{"compound": "O vacancy with added F near the amorphous HfO₂/amorphous InGa₃Zn₂O₈ interface", "system": "2.5 Å from interface 1 on the amorphous InGa₃Zn₂O₈ side", "method": "hybrid DFT (HSE06)", "remark": "one site in one model; includes a wider rearrangement of the stack; a lower structure may be missing; not checked against measurements", "binding energy versus interstitial F 5.4 Å into amorphous InGa₃Zn₂O₈, positive if bound, p-type limit with E_F at the a-InGa₃Zn₂O₈ VBM [eV]": -1.70, "binding energy (positive if bound) relative to interstitial F 5.4 Å into the amorphous InGa₃Zn₂O₈, Fermi level at mid-gap of amorphous InGa₃Zn₂O₈ [eV]": 1.16}